Computed values

According to PBEsol ΔSCF on r2SCAN+rVV10 geometries, a C atom (in C8H20N2OTa; bonded to 3 H and C; C-C 1.52 Å) of the adsorbed product of the step O-Ta(NtBu)(NEt2)2* + H2O → O-Ta(NtBu)(NEt2)(OH)* + HNEt2 (earlier: Ta(NtBu)(NEt2)3 binds at O-H and loses NEt2 as HNEt2) on am-Ta2O5 with a surface OH concentration of 4.7 per nm² (at a coverage of 0.79/nm²) (remark: not checked against measurements; one small patch, and a learned potential made the glass; the surface is metastable, as it has a lower form; the product may have lower forms) has a core-level C 1s binding-energy shift (relative to C bonded to 3 H and C in gaseous Ta(NtBu)(NEt2)3, C-C 1.53 Å) of -0.06 eV.

At the PBEsol ΔSCF on r2SCAN+rVV10 geometries level, a C atom (bonded to 3 H and N; one of 8 alike) of intact adsorbed Hf(NMe2)4 on β-Si3N4 (10-10) facet functionalized with NH2 at 4.5/nm² and NH at 4.5/nm² (at a coverage of 0.76/nm²) (remark: not checked against measurements) shows a carbon 1s core-electron binding-energy shift relative to C bonded to 3 H and N in gaseous Hf(NMe2)4, averaged over 8 such atoms of -1.91 eV.

According to HSE06 ΔSCF on r2SCAN+rVV10 geometries, a C atom (bonded to 3 H and C; one of 3 alike) of intact adsorbed tBuCOOH on am-HfO2 with a surface OH concentration of 6.7 per nm² (at a coverage of 0.84/nm²) (remark: not checked against measurements; one small patch, and a learned potential made the glass; at best metastable, as a reacted form is lower) has a core-level C 1s binding-energy shift (relative to C bonded to 3 H and C in gaseous tBuCOOH, a mean over 3 such atoms) of -0.94 eV.

According to RPBE ΔSCF on r2SCAN+rVV10 geometries, a C atom (bonded to 3 H and O) of intact adsorbed Hf(MeCp)2Me(OMe) on bare Ru(0001) (coverage 0.63 per nm²) (remark: not checked against measurements; partly dissociated, with a bond stretched by over 18%; at best metastable, as a reacted form is lower) has a core-level C 1s binding-energy shift (relative to C bonded to 3 H and O in gaseous Hf(MeCp)2Me(OMe), after adding the adsorbate-free surface's work function) of -0.81 eV.